We ran r2SCAN+rVV10 on the reaction Mo(CO)6 → Mo(CO)5* + CO at a full inhibitor layer of methanesulfonic acid (bound by MeSO3H + OH* → CH3SO3* + H2O; 3.4 per nm²) on amorphous SiO₂ with 4.1 OH/nm² (1.45 nm² supercell) (remark: one patch of a glass that a learned potential made; the slab has a lower form) and found that its Bader charge of the reacting O atom at the transition state is -1.67 e, its Bader charge of the reacting Mo atom at the transition state is 1.40 e and its Bader charge of the reacting C atom at the transition state is 1.20 e.